rev-vdW-DF2//r2SCAN+rVV10 run on TiN(100) (clean surface), inhibitor layer of phenylphosphonic acid (bound by PhPO3H2 → PC6H6O3* + ½ H2), 1.78 nm² cell (remark: r2SCAN+rVV10 missed its lab check on layers' densities and losses; its electronic state is in doubt) finished: maximum coverage before sites run out or added molecules gain over 2.0 eV less than the first = 4.5 molecules per nm²